GGA-PBEsol gives rhombohedral CdLa3NaO6 in R-3c, No. 167 (compare: mixture) a GGA-PBEsol bandgap E_g of 3.36 eV.

GGA-PBEsol gives K4RhO4 in I4/m (compare: mixture) a GGA-PBEsol bandgap E_g of 0.60 eV.

GGA-PBEsol gives orthorhombic MoWTe4 in Pmma, No. 51 (compare: mixture) a GGA-PBEsol bandgap E_g of 0.75 eV.

GGA-PBEsol gives NaBa2CuO4 in I4/mmm (compare: mixture) a GGA-PBEsol bandgap E_g of 0.70 eV.

GGA-PBEsol predicts that Zr2Ni3Si in P63/mmc (compare: mixture) has a GGA-PBEsol bandgap E_g of 0.00 eV.

GGA-PBEsol predicts that LiScZrO4 in Pmc21 (compare: mixture) has a GGA-PBEsol bandgap E_g of 3.97 eV.

GGA-PBEsol predicts that monoclinic Gd(OH)3·H2O in P21, No. 4 (compare: mixture) has a GGA-PBEsol bandgap E_g of 3.79 eV.

GGA-PBEsol predicts that tetragonal Co2CsAs2 in I4/mmm, No. 139 (compare: mixture) has a GGA-PBEsol bandgap E_g of 0.00 eV.

GGA-PBEsol predicts that monoclinic MgLiSbO4 in C2/m, No. 12 (compare: mixture) has a GGA-PBEsol bandgap E_g of 2.24 eV.

GGA-PBEsol predicts that cubic scandium(III) fluoride in Pm-3m, No. 221 (compare: structure) has a GGA-PBEsol bandgap E_g of 6.26 eV.

GGA-PBEsol predicts that beta-cupric pyrophosphate in C2/m, No. 12 (compare: mixture) has a GGA-PBEsol bandgap E_g of 0.76 eV.

GGA-PBEsol gives NbNiB in Cmcm (compare: mixture) a GGA-PBEsol bandgap E_g of 0.00 eV.

GGA-PBEsol predicts that monoclinic InCs3H6 in C2/m, No. 12 (compare: mixture) has a GGA-PBEsol bandgap E_g of 1.61 eV.

GGA-PBEsol predicts that rhombohedral NbK4Sb3O12 in R-3m, No. 166 (compare: mixture) has a GGA-PBEsol bandgap E_g of 2.27 eV.

GGA-PBEsol gives α-NaFeO2-type SrHfN2 in R-3m (compare: structure) a GGA-PBEsol bandgap E_g of 0.17 eV.

GGA-PBEsol gives orthorhombic Al2NiLa in Cmcm, No. 63 (compare: elements) a GGA-PBEsol bandgap E_g of 0.00 eV.

GGA-PBEsol predicts that monoclinic gadolinium trihydroxide in P21, No. 4 (compare: structure) has a GGA-PBEsol bandgap E_g of 3.69 eV.

GGA-PBEsol gives monoclinic Rb4CsF5 in C2/m, No. 12 (compare: mixture) a GGA-PBEsol bandgap E_g of 4.61 eV.

GGA-PBEsol predicts that hexagonal NbSc2LiC2 in P63/mmc, No. 194 (compare: elements) has a GGA-PBEsol bandgap E_g of 0.00 eV.